Calculated properties

When Zr2Al4C5 (space group R-3m, no. 166) (-1.5% (0001) biaxial strain) is calculated with r2SCAN, the a is 3.291 Å, the c is 41.25 Å, the density is 4.512 g/cm³, the nearest-neighbor distance averaged over all atoms is 2.075 Å, the minimum first-shell distance around Al is 1.929 Å and the largest Al–ligand distance in the first coordination shell is 2.176 Å.